Calculated properties

amorphous Ga-Zn mixed oxide with a molar Ga-to-Zn ratio of 1:1, O atom (bonded to 1 Ga and 3 Zn; 2.87 Å from the defect) at an O vacancy holding one H (charge -1; as H on metal; the missing O was bonded to 2 Ga and 1 Zn; nearest metals Ga at 1.4 Å, Ga at 2.0 Å, Zn at 2.0 Å, Ga at 3.3 Å and Ga at 3.5 Å) by r2SCAN (remark: not checked against measurements; a learned potential made the glass; metals trap two of the electrons; includes a lasting rearrangement of the glass; without the cell's charged background, about 0.2 eV higher per unit of positive charge; with the core hole its sign may differ) -> O 1s BE shift (initial state only) vs. mean O BE of the defect-free film 0.08 eV, initial-state O 1s core-level binding energy shift relative to the same atom in the defect-free structure 0.07 eV
amorphous mixed oxide of indium, gallium and zinc in the atomic proportions 4:1:1, O atom (of a hydroxyl; neighbours In at 2.20 Å (which has 6 O), In at 2.21 Å (6 O), In at 2.38 Å (5 O); H at 0.967 Å; 0.97 Å from the defect) at interstitial H (charge +1; as a hydroxyl; nearest metals In at 2.6 Å, In at 2.7 Å, In at 2.7 Å, In at 3.0 Å and In at 3.1 Å) by r2SCAN (remark: not checked against measurements; a learned potential made the glass; without the cell's charged background, about 0.2 eV higher per unit of positive charge; with the core hole its sign may differ) -> O 1s BE shift (initial state only) vs. mean O BE of the defect-free film 1.50 eV, initial-state O 1s core-level binding energy shift relative to the same atom in the defect-free structure 2.02 eV
amorphous In-Ga mixed oxide with a molar In-to-Ga ratio of 1:2, O atom (of a hydroxyl; neighbours Ga at 1.90 Å (which has 3 O), Ga at 1.94 Å (5 O); H at 0.973 Å; 0.97 Å from the defect) at interstitial H (charge -1; as a hydroxyl; nearest metals Ga at 2.5 Å, Ga at 2.6 Å, In at 2.8 Å, In at 3.0 Å and In at 3.1 Å) by r2SCAN (remark: not checked against measurements; a learned potential made the glass; metals trap two of the electrons, and in HSE06 such forms are almost never as stable as charge +1; includes a lasting rearrangement of the glass; without the cell's charged background, about 0.2 eV higher per unit of positive charge; with the core hole its sign may differ) -> O 1s BE shift (initial state only) vs. mean O BE of the defect-free film 0.46 eV, initial-state O 1s core-level binding energy shift relative to the same atom in the defect-free structure 1.42 eV
amorphous In-Zn mixed oxide with a molar In-to-Zn ratio of 1:2, O atom (bonded to 3 In and 1 Zn; 3.92 Å from the defect) at an O vacancy (charge +2; the missing O was bonded to 4 Zn; nearest metals Zn at 2.0 Å, Zn at 2.1 Å, Zn at 2.3 Å, Zn at 2.5 Å and Zn at 3.5 Å) by r2SCAN (remark: not checked against measurements; a learned potential made the glass; includes a lasting rearrangement of the glass; without the cell's charged background, about 0.2 eV higher per unit of positive charge; with the core hole its sign may differ) -> O 1s BE shift (initial state only) vs. mean O BE of the defect-free film 0.04 eV, initial-state O 1s core-level binding energy shift relative to the same atom in the defect-free structure 0.12 eV